[HISS] V₃PO₇ (11-20) in No. 160, 8.0 Å thick layer: largest local magnetic moment (spin contribution) = 1.641 Bohr magnetons
[r2SCAN50] NiCs₂Cl₅ in No. 107: largest local magnetic moment (spin contribution) = 1.559 Bohr magnetons
[PBEsol] V₂Sc₂O₇ in No. 12: largest local magnetic moment (spin contribution) = 0.770 Bohr magnetons
[mTASK] CoBaNaH₆ in No. 216, yttrium dopant on a barium site (Y_Ba), substituted fraction x = 1/4: largest local magnetic moment (spin contribution) = 0.190 Bohr magnetons
[PBEsol] Na3PuO4 in Fmmm: largest local magnetic moment (spin contribution) = 2.619 Bohr magnetons
[r2SCAN+rVV10] CoAuO₂ (11-20) in No. 166, 7.2 Å thick layer: largest local magnetic moment (spin contribution) = 2.634 Bohr magnetons
[SOGGA] Ba3MnSn2O9 in P-3m1: largest local magnetic moment (spin contribution) = 2.668 Bohr magnetons
[PBEsol+D3(BJ)] Cu₄As₄ClF₁₉ in No. 1 (remark: not the ground state): largest local magnetic moment (spin contribution) = 0.001 Bohr magnetons
[r2SCAN] rhombohedral La2MnNiO6 in R-3: largest local magnetic moment (spin contribution) = 2.771 Bohr magnetons [experiment: La2MnNiO6 (double perovskite): ordered moment = 3 μB (ceramic, for Mn, neutron diffraction)]
[r2SCAN] Al₅NiCo₂Ru₂, (11-20)-oriented slab, approximately 8 Å thick, indexed in the ordered unit cell, with Si on the outermost Al sites (remark: doubtful): largest local magnetic moment (spin contribution) = 1.025 Bohr magnetons
[MS1] tetragonal MoSrO₄, hydrogen dopant on an oxygen site (H_O), 12.5% H-doped (remark: doubtful: differences from other cells or methods may come from unequal k-meshes, smearings or other settings): largest local magnetic moment (spin contribution) = 0.730 Bohr magnetons
[PBEsol+SOC] CuSiO₃ in No. 51 (remark: not the ground state): largest local magnetic moment (spin contribution) = 0.633 Bohr magnetons, maximum magnitude of the site-projected orbital moment = 0.035 Bohr magnetons
[v2-sregTM] Co₁₂Sc₂P₇ in No. 174: largest local magnetic moment (spin contribution) = 0.871 Bohr magnetons
[r2SCAN+rVV10] MnBaP₂Se₈ (10-10) in No. 147, 10.5 Å thick layer: largest local magnetic moment (spin contribution) = 3.486 Bohr magnetons
[PBEsol+U+SOC] CrPO₅ in No. 85, free-standing 2D crystal, layer count 2: largest local magnetic moment (spin contribution) = 1.186 Bohr magnetons, maximum magnitude of the site-projected orbital moment = 0.030 Bohr magnetons
[PBEsol] ReCsF₆ (11-20) in No. 148, 4.0 Å thick layer: largest local magnetic moment (spin contribution) = 1.051 Bohr magnetons